When Cu-for-Ni substitution at the Σ7 [1̄11] (321) symmetrical tilt GB of NiAl (CsCl prototype) (1.09 solute atoms per nm²) is calculated with r2SCAN meta-GGA (remark: not checked against measurements), the E_seg (best site, relative to the matching site in bulk NiAl, negative if bound) is -0.29 eV.

We ran rev-vdW-DF2 on Rh-doped Pd(100) (one substitutional Rh in the topmost layer) (remark: this method missed its lab check on pure metals) and found that its E_f(Rh_Pd) with respect to solid Rh and Pd is 0.63 eV and its ΔE_seg (this site minus the equivalent site at 3.9 Å depth) is 0.38 eV.

We ran HSE06 on r2SCAN+rVV10 geometries on the non-polar Pbcn phase of HfO₂ with 9.38% of the cations replaced by Sc and 9.38% by V (stress-free, one quasi-random Hf26Sc3V3O64 cell) (remark: not checked against measurements) and found that its energy above the polar orthorhombic phase (Pca2_1) is -33.6 meV per formula unit.

We ran DD-RSH-CAM + a hydrogenic model with r2SCAN's band mass on interstitial Li in Al8SbAs7 (space group F-43m) (an ordered alloy) (remark: a lower state may be missing; this method missed its lab check) and found that its (0/+1) CTL above the VBM is 1.75 eV and its (0/+1) CTL below the CBM is 0.03 eV.

When a Ga atom (bonded to 5 O; 3.27 Å from the defect) at an O vacancy holding one H (charge -1; as H on metal; the missing O was bonded to 3 Ga; nearest metals Ga at 1.6 Å, Ga at 1.7 Å, Ga at 2.1 Å, Ga at 3.2 Å and Ga at 3.6 Å) in amorphous Ga-Zn oxide (Ga:Zn = 5:1) is calculated with HSE06 on r2SCAN geometries (remark: such values missed their lab check; a learned potential made the glass; metals trap two of the electrons), the ⁷¹Ga quadrupole coupling C_Q (eQV_zz/h) is -15.6 MHz.

When the reaction SiH3CH3* → CH3* + SiH3* on Si-terminated MnP-type RhSi(011) (axes b < a < c) precovered with 4.4 PF3 per nm² (1.58 nm² cell) is calculated with r2SCAN+rVV10//rev-vdW-DF2 (remark: the same calculation in rev-vdW-DF2 missed its lab check on clean surfaces' barriers; only an estimate, as no saddle converged; it binds differently on the clean surface), the difference in gas-referenced transition-state energy between the covered and clean surfaces (covered − clean) is 0.58 eV.

When a Zn atom (bonded to 4 O; 2.97 Å from the defect) at interstitial H (charge -1; as H on metal; nearest metals In at 1.8 Å, In at 2.1 Å, In at 2.4 Å, Zn at 3.0 Å and Zn at 3.1 Å) in a-InZnO (In:Zn = 2:1) is calculated with HSE06 on r2SCAN geometries (remark: such values missed their lab check; a learned potential made the glass; usually not the lowest form at this charge), the ⁶⁷Zn NMR quadrupolar coupling parameter C_Q is 27.9 MHz.

We ran r2SCAN molecular dynamics on a recoiling W atom in WS2 (2H polytype, bonded to 6 S, 150-atom cell at 0 K, at r2SCAN+rVV10's lattice, kicked along [-0.32 1 -0.68 -0.47], 16° from pointing at a bonded neighbour, on a line that passes 0.7 Å from the S atom 2.3 Å ahead, one trajectory after a recoil of 18.8 eV) and found that its elapsed time t at peak PE is 128.9 fs, its displacement of the primary knock-on atom from its lattice site at maximum potential energy is 2.89 angstrom, its shortest S-S interatomic distance in the supercell during the trajectory is 2.15 angstrom, its d_min(S–W) reached in the cell is 1.84 angstrom and its shortest W-W interatomic distance in the supercell during the trajectory is 2.50 angstrom.

We ran r2SCAN+rVV10 on two α-In₂Se₃-type In₂S₃ layers, the upper one fourfold side down and the lower one fourfold side up, sliding from AcBbA BcCaB to AcBbA CaAbC stacking (at +2% biaxial strain, sites lettered from the bottom, anions in capitals) (remark: not checked against measurements; a layer's own planes slip at some shifts, so it may keep its form only by symmetry) and found that its a (constrained to the lattice constant of an identically strained monolayer) is 3.945 angstrom, its change in the potential step ΔV = V(vacuum above) − V(vacuum below) is -76.6 mV, its switchable 2D polarization (half the absolute change in out-of-plane dipole moment per unit area) is 0.339 pC/m, its interlayer binding energy is 15.51 meV/Å^2 and its maximum interlayer shear stress is 393 MPa.

When the homogeneous gas-phase protolytic reaction between BBr₃ and HN(CH₃)₂ producing BBr₂N(CH₃)₂ and HBr is calculated with ωB97M-V//ωB97X-D3(BJ), the ΔH of reaction at 298 K is -83.6 kJ/mol, the reaction Gibbs free energy (T = 100 °C, p = 1 bar) is -75.9 kJ/mol, the reaction Gibbs free energy (T = 200 °C, p = 1 bar) is -73.8 kJ/mol, the reaction Gibbs free energy (T = 300 °C, p = 1 bar) is -71.8 kJ/mol and the reaction Gibbs free energy (T = 400 °C, p = 1 bar) is -69.8 kJ/mol.

When Sc-doped polar orthorhombic HfO₂ (Pca2₁) with Sc on 6.25% of cation sites and charge-compensating vacancies on 1.56% of O sites ((001) film at -2% biaxial strain, one quasi-random Hf30Sc2O63 cell, uniform polarization reversal with oxygen crossing the cation planes, through Pbcm) is calculated with r2SCAN+rVV10 (remark: this method missed its lab check; real films switch at far lower fields), the homogeneous-switching coercive field from the path's steepest slope, forward is 21.3 MV/cm and the theoretical intrinsic coercivity from the steepest slope of the polarization-reversal path, backward is 22.0 MV/cm.

When the etch step (*N)2(*NH)SiCl + HF(g) + H2O(g) → (*N)2SiClF···*NH2 + H2O(g) (HF adding across the Si-N back bond (to *NH), with H2O as the proton's relay) on (0001)-oriented β-Si₃N₄ covered by NH₂ and NH species at respective areal densities of 6.0 and 6.0 per nm² (1.50 nm² cell) is calculated with transition-state theory on HSE06-D3(BJ)//r2SCAN+rVV10 with a ωB97M-V cluster correction (remark: r2SCAN+rVV10 missed its lab check on barriers), the log₁₀[k(25 °C)/s⁻¹] for reaction from the adsorbed complex is -17.2, the log₁₀[k(250 °C)/s⁻¹] for reaction from the adsorbed complex is -4.5 and the log₁₀[k(600 °C)/s⁻¹] for reaction from the adsorbed complex is 2.3.

When the reaction Ti(N(CH3)2)3(Cp)* → Ti(cyclo[CCHCHCHCH])(N(CH3)2)3* + H* on Si-terminated C54-TiSi2(111) is calculated with harmonic transition-state theory on RPBE//rev-vdW-DF2 (remark: the reactant is unbound in this method, so this means little), the 200 °C forward rate constant, log10(k/s⁻¹) is -0.4, the 300 °C forward rate constant, log10(k/s⁻¹) is 1.9 and the 400 °C forward rate constant, log10(k/s⁻¹) is 3.5.

When one impact of a neutral 25 eV Ar atom on bare Si(100), with buckled dimers (p(2×2)) (incident at 30° from the normal, on a line that passes 0.69 Å from Si at the top and 1.27 Å from Si 1.4 Å below the top, slab at 0 K, depths below the host's highest atom, negative above it) is calculated with r2SCAN molecular dynamics (remark: one trajectory, not a mean), the rise in potential energy 1.2 fs into the simulation is 0.00 eV, the rise in potential energy 7.1 fs into the simulation is 0.16 eV, the rise in potential energy 13.1 fs into the simulation is 1.06 eV, the rise in potential energy 19.2 fs into the simulation is 3.75 eV, the rise in potential energy 26.3 fs into the simulation is 9.41 eV and the rise in potential energy 37.7 fs into the simulation is 7.07 eV.

When an In atom (bonded to 6 O; 2.91 Å from the defect) (the lower in coupling of 2 such) at interstitial H (charge +1; as a hydroxyl; nearest metals Ga at 2.4 Å, In at 2.6 Å, Ga at 2.6 Å, In at 2.9 Å and In at 2.9 Å) in amorphous In-Ga-Zn oxide (In:Ga:Zn = 3:1:1) is calculated with LAK on r2SCAN geometries (remark: such values missed their lab check, which had only other elements; a learned potential made the glass), the ¹¹⁵In nuclear quadrupole coupling constant (C_Q) is -279 MHz.

When interstitial-type O defect near the boundary of non-crystalline Al₂O₃ on non-crystalline InGa₃Zn₂O₈ (5.4 Å into the amorphous Al2O3 from interface 1, bonded to 1 Al + 1 O at charge 0, bonded to 3 Al at charge -2) is calculated with TASK (remark: one site in one model; the same calculation in HSE06 missed its lab check), the 0/-2 CTL referenced to the VBM of amorphous InGa₃Zn₂O₈ is 0.81 eV.

When the point defect Cr(Al) in rhombohedral LaAlO₃ (space group R3̄c) (net spin 1 μB at charge +2 and 2 μB at charge +1) is calculated with DD-r2SCAN, the mass-weighted lattice relaxation ΔQ between the +2 and +1 charge states is 1.51 amu^½ Å and the largest atom displacement on changing charge state, +2/+1 is 0.09 angstrom.

We ran DFT-LDA on Ca-doped polar orthorhombic Hf₀.₅Zr₀.₅O₂ (Pca2₁) with Ca on 6.25% of cation sites and charge-compensating vacancies on 3.12% of O sites (clamped to the polar phase's (001) plane at +2% biaxial strain, in its own lowest orientation, one quasi-random Hf15Zr15Ca2O62 cell) (remark: not checked against measurements) and found that its smallest of the three pseudocubic lattice parameters is 4.943 angstrom, its intermediate axis length of the pseudocubic unit cell is 5.102 angstrom and its largest pseudocubic lattice parameter is 5.305 angstrom.

When the reaction Ti-O + H2 → Ti-H + H-O of one molecule with one Ti-O bond in amorphous SrTiO3 (at one 1.8 Å bond picked as typical, with the attacked Ti bonded to 4 O, and the leaving O to 1 Ti and 4 Sr at angles of 83°, 86°, 106° and 120° to the bond) is calculated with r2SCAN+rVV10 (remark: a learned potential made the glass; other bonds change too; reducing the cations instead may be far more favourable; the attacked bond doesn't fully break), the zero-point energy correction to the transition-state energy relative to the free gas and the empty glass is 0.10 eV and the zero-point vibrational energy correction to the reaction energy (isolated molecule and bare glass as reactants) is 0.23 eV.

We ran PBEsol on HSE06 geometries on the N(O)–P(Si) complex in zircon (ZrSiO₄) (charge +1, spin 1/2, about Cs symmetry, nucleus: Zr with 7 O at 2.09 to 2.30 Å and 1 N at 2.26 Å, 2.26 Å from the atom with the most spin) (remark: the isotropic part lacks core polarization) and found that its axial hyperfine parameter b of ⁹¹Zr (defined by A∥ = a + 2b) is 0.73 MHz.

We ran r2SCAN+rVV10 on a shorted capacitor of polar (Pca21) ZrO2 (001) between Ti-ended TiN(111) electrodes (8 cation planes thick, rock-salt TiN strained to fit the film, abrupt single-domain model, polarization counted from cubic fluorite, with 1/2 O added and 1/2 H added for each outermost cation at its top interface, polarized toward the top interface) (remark: not checked against measurements) and found that its film-center-to-bulk ratio of out-of-plane polarization is 94 %.

We ran r2SCAN meta-GGA on the S(N)–Si(Al) complex in w-AlN (in its lowest form at each charge) (remark: not checked against measurements) and found that its lowest eigenvalue of the elastic dipole tensor in charge state 0 (positive for lattice expansion) is 13.1 eV, its intermediate eigenvalue of the elastic dipole tensor in charge state 0 (positive for lattice expansion) is 17.3 eV and its P_1 in the 0 charge state (elastic dipole principal values ordered P_1 ≥ P_2 ≥ P_3, positive for dilatation of the crystal) is 22.0 eV.

We ran transition-state theory on r2SCAN+rVV10 on one HF molecule in amorphous SiO_x network with stoichiometry x = 1.5 (represented by Si₄₄O₆₆) (remark: not checked against measurements; the glass is a bond-switching model; uncertain by an order of magnitude or more; a real film may be far more permeable; in some cells a lower path may be missing) and found that its 5-cell median of log₁₀ permeability at 200 °C in the dilute limit, with permeability in mol·m/(m²·s·Pa) is -16.4, its 5-cell median of log₁₀ permeability at 400 °C in the dilute limit, with permeability in mol·m/(m²·s·Pa) is -16.0 and its 5-cell median of log₁₀ permeability at 900 °C in the dilute limit, with permeability in mol·m/(m²·s·Pa) is -15.5.

We ran ωB97M-V//ωB97X-D3(BJ) on the reactant complex of the gas-phase oxidative addition Rh(Me-amd)(CO) + CH3CH2I → Rh(Me-amd)(C2H5)I(CO) (singlet; Me-amd: N,N'-dimethylacetamidinate) (remark: not checked against measurements) and found that its ΔH(298 K) relative to separated reactants is -107.1 kJ/mol.